Calculated properties

Cs₅In(P₂Se₆)₂ in P4₂/m was studied in r2SCAN+rVV10 shifted to the HSE06 gap, where its long-wavelength refractive index equals 2.25, its optical dielectric constant equals 5.08, its n(589 nm) equals 2.41, its double refraction at long wavelengths equals 0.032, its birefringence (λ = 589 nm) equals 0.050 and its energy at which direct absorption first reaches 1 per micrometre equals 2.73 eV.
Cs₂ZrBr₂F₄ in I4/mmm was studied in r2SCAN+rVV10 shifted to the HSE06 gap, where its long-wavelength refractive index equals 1.66, its optical dielectric constant equals 2.75, its n(589 nm) equals 1.68, its double refraction at long wavelengths equals 0.095, its birefringence (λ = 589 nm) equals 0.109 and its νd equals 42.
K₃SbS₄ in I4̄3m was studied in r2SCAN+rVV10 shifted to the HSE06 gap, where its long-wavelength refractive index equals 2.03, its optical dielectric constant equals 4.11, its n(589 nm) equals 2.11, its νd equals 15, its energy at which direct absorption first reaches 1 per micrometre equals 3.65 eV and its theoretical absorption onset relative to the band gap equals 0.28 eV.
Sr2CeZnS5 in Cmc21 was studied in r2SCAN shifted to the HSE06 gap, where its long-wavelength refractive index equals 2.38, its optical dielectric constant equals 5.66, its n(589 nm) equals 2.61, its double refraction at long wavelengths equals 0.113, its birefringence (λ = 589 nm) equals 0.180 and its energy at which direct absorption first reaches 1 per micrometre equals 2.28 eV.
ordered RbMg₀.₅Zn₀.₅F₃ in Fm3̄m was studied in r2SCAN shifted to the HSE06 gap, where its long-wavelength refractive index equals 1.48, its optical dielectric constant equals 2.18, its n(589 nm) equals 1.48, its νd equals 110, its energy at which direct absorption first reaches 1 per micrometre equals 8.88 eV and its theoretical absorption onset relative to the band gap equals 0.63 eV.
Ag₂HgGeTe₃S in Cm was studied in r2SCAN+rVV10 shifted to the HSE06 gap, where its long-wavelength refractive index equals 3.31, its optical dielectric constant equals 10.9, its n(589 nm) equals 3.51, its double refraction at long wavelengths equals 0.477, its birefringence (λ = 589 nm) equals 0.596 and its energy at which direct absorption first reaches 1 per micrometre equals 0.80 eV.
Sr2Mg(OH)6 in P21/c was studied in r2SCAN shifted to the HSE06 gap, where its long-wavelength refractive index equals 1.63, its optical dielectric constant equals 2.66, its n(589 nm) equals 1.65, its double refraction at long wavelengths equals 0.007, its birefringence (λ = 589 nm) equals 0.007 and its νd equals 66.
Within r2SCAN shifted to the HSE06 gap, TbCmV₂O₈ in I4̄m2 is found to have a long-wavelength refractive index of 2.04, an optical dielectric constant of 4.14, a n(589 nm) of 2.09, a double refraction at long wavelengths of 0.151, a birefringence (λ = 589 nm) of 0.162 and a νd of 29.